Simulation summary

gas-phase dissociative attachment (e + SnF(OH)2 → OH⁻ + SnF(OH))
functional: PBE0-D3(BJ)//ωB97X-D3(BJ)
remark: not checked against measurements
thermodynamic threshold (T = 0 K): 0.09 eV

reaction in which gaseous Ir(acac)(CO)2 and SiH2I2 swap ligands to produce gaseous IrI(CO)2 and SiH2IOC(CH3)(CHC(CH3)(O)), acac: acetylacetonate
functional: PBE0-D3(BJ)//ωB97X-D3(BJ)
remark: not checked against measurements
ΔH of reaction at 298 K: 64.7 kJ mol⁻¹

baddeleyite-type HfO2, N(i)-Ti(Hf) associate, ground-state configuration in each charge state
functional: HSE
remark: not checked against measurements
formation energy change ΔE_form at the VBM for defect charge +1 and a -1.5% hydrostatic change in cell volume: -63 meV
formation energy change ΔE_form at the VBM for defect charge +1 and a +1.5% hydrostatic change in cell volume: 52 meV
change in defect formation energy at -2% biaxial strain in the (001) plane for charge state +1, with the Fermi level at the VBM: -47 meV
change in defect formation energy at +2% biaxial strain in the (001) plane for charge state +1, with the Fermi level at the VBM: 22 meV
strain-induced shift in formation energy for charge state q = +1 with EF at the valence band maximum, uniaxial stress along [100], ε = -1%: -50 meV
strain-induced shift in formation energy for charge state q = +1 with EF at the valence band maximum, uniaxial stress along [100], ε = +1%: 48 meV

bare (001) surface of monoclinic ZrO2, etch step HCl(g) → Cl (on 2 Zr) + H (on 1 O) (HCl splitting its H-Cl bond, starting over Zr and O), supercell cross-section 1.07 nm²
functional: r²SCAN+rVV10
remark: not checked against measurements; the surface is metastable, as it has a lower form
relative energy of the product (separated reactants = 0): -1.69 eV